Simulation summary

Within DFT-r2SCAN, vacancy-mediated rhenium diffusion in zirconium diboride (ZrB2) (No. 191) (on the Zr sublattice, in a pair with one Zr vacancy) (remark: this method missed its lab check; may not be converged with the cell's size) is found to have a diffusion activation energy at constant vacancy concentration of 4.88 eV.

Within RPBE//rev-vdW-DF2, the reaction Si2H6* → SiH3SiH2* + H* on Si-terminated tetragonal WSi2(112) precovered with 9.6 CO per nm² (1.24 nm² cell) (remark: the layer has a lower arrangement that the search missed; the surface itself rearranges; counts from the reactant's rearranged layer; the search may have missed a lower arrangement of the layer; may include a further rebuilding of the surface; the layer is metastable; the top lies below the separated reactants or products) is found to have a TS energy vs. gas-phase reactant of 1.80 eV and a change in apparent activation energy relative to the clean surface, both measured from the gas phase of 1.19 eV.

Within HSE06 on r²SCAN geometries, Be substituting for Al at a mixed (a+c) threading dislocation in aluminum nitride (AlN) (No. 186) (b = 1/3⟨11-23⟩, line direction [0001], slip plane (1-100), lowest-energy core found, one defect every 10.0 Å along the line) (remark: the same calculation in r2SCAN missed its lab check in Si; may not be converged with the cell's size) is found to have a segregation energy to the dislocation for charge state -1, sign chosen so that positive means attraction of 2.08 eV and a segregation energy to the dislocation for charge state 0, sign chosen so that positive means attraction of 2.71 eV.

Within DFT-HSE06, a vacancy of Si next to interstitial H in α-quartz SiO2 (P3221) (in its lowest form at each charge) (remark: not checked against measurements) is found to have a (1+/0) defect level above the top of the valence band of 2.40 eV.

Within DFT-r2SCAN, a Ga atom (bonded to 4 O; 3.87 Å from the defect) at interstitial H (charge -1; as H on metal; nearest metals Zn at 1.9 Å, In at 1.9 Å, Zn at 2.1 Å, Zn at 2.2 Å and In at 3.4 Å) in a-InGaZnO (In:Ga:Zn = 2:1:3) (remark: such values missed their lab check; a learned potential made the glass; usually not the lowest form at this charge; includes a lasting rearrangement of the glass) is found to have a ⁷¹Ga quadrupolar coupling constant C_Q of 16.3 MHz and a quadrupolar asymmetry parameter ηQ of 0.72.

Within DD-PBE0 on HSE06 geometries, a pair made of a calcium atom occupying a zirconium lattice site and a titanium atom occupying a zirconium lattice site in monoclinic zirconia (charge -1, spin 1/2, about C1 symmetry, nucleus: Ti with 6 O at 1.84 to 2.15 Å, part of the defect, 2.83 Å from the atom with the most spin) (remark: not checked against measurements; this charge is never the stable one) is found to have an e²qQ/h of ⁴⁷Ti of -18.2 MHz.

gaseous SiCl3(iPr-amd) (name: trichloro(N,N'-diisopropylacetamidinato)silane) was studied in G0W0@ωB97X-D3(BJ)//ωB97X-D3(BJ), where its binding energy of the occupied level numbered 1 from the HOMO, degenerate sets counted once equals 9.0 eV, its binding energy of the occupied level numbered 2 from the HOMO, degenerate sets counted once equals 10.3 eV, its binding energy of the occupied level numbered 3 from the HOMO, degenerate sets counted once equals 10.8 eV, its binding energy of the occupied level numbered 4 from the HOMO, degenerate sets counted once equals 11.1 eV, its binding energy of the occupied level numbered 5 from the HOMO, degenerate sets counted once equals 11.3 eV and its binding energy of the occupied level numbered 6 from the HOMO, degenerate sets counted once equals 11.7 eV.

An O atom (neighbours Ga at 1.93 Å (which has 5 O), In at 2.11 Å (5 O), Ga at 2.15 Å (5 O); 2.47 Å from the defect) at an O vacancy with one H 4.2 Å away (charge 0; as H on metal; the missing O was bonded to 2 In and 1 Ga; the metals nearest to the vacant site are Ga at 1.9 Å, Zn at 1.9 Å, Zn at 2.3 Å, In at 3.1 Å and Ga at 3.8 Å) in a-InGaZnO (In:Ga:Zn = 1:3:2) was studied in HSE06 on r²SCAN geometries (remark: not checked against measurements; a learned potential made the glass; this form is never the stable one in HSE06), where its isotropic hyperfine interaction constant of the ¹⁷O nucleus equals -25.5 MHz, its ¹⁷O hyperfine tensor eigenvalue closest to zero equals -20.4 MHz, its intermediate-magnitude principal component of the oxygen-17 hyperfine interaction equals -20.7 MHz and its principal ¹⁷O hyperfine coupling constant of largest magnitude equals -35.6 MHz.

A pair made of a silicon atom occupying a hafnium lattice site and a tin atom occupying a hafnium lattice site in monoclinic hafnium oxide (charge +1, spin 1/2, about C1 symmetry, nucleus: Hf with 7 O at 2.02 to 2.28 Å, 2.15 Å from the atom with the most spin) was studied in r²SCAN on HSE06 geometries, where its site spin magnetisation (Voronoi-cell integration) equals -0.004 electrons.

Within PW6B95-D3(BJ)//ωB97X-D3(BJ), the reactant complex (RC) of the protolysis MoO2Br2(g) + CH3CH2OH(g) → MoO2(CH3CH2O)Br(g) + HBr(g) (singlet spin state) (remark: not checked against measurements) is found to have an enthalpy at 298 K with respect to the infinitely separated reactants of -43.8 kJ mol⁻¹.

[Ru(H2PO4)2(OH)(H2O)3] (solvent: water) (octahedral, doublet, ligand bound by 2 phosphoryl O, protonated at phosphoryl O ×4; ligand, in any protonation state: phosphate) was studied in ωB97M-V/SMD//B3LYP-D4 with 12 explicit outer waters, where its total IAO charge on the outer water molecules equals 0.29 e.

the decomposition of surface-bound N2H4 to surface-bound NH2NH and H on Rh(111) with 11.9 coadsorbed F atoms per nm² (1.01 nm² of surface per periodic cell) was studied in harmonic transition-state theory on RPBE//rev-vdW-DF2 (remark: a lower path, on which other bonds change too, may exist), where its lg(k_fwd/s⁻¹) at 200 °C equals -10.8, its lg(k_fwd/s⁻¹) at 300 °C equals -6.5, its lg(k_fwd/s⁻¹) at 400 °C equals -3.5 and its lg(k_rev/s⁻¹) at 300 °C, site-normalised, unit coverages equals 0.8.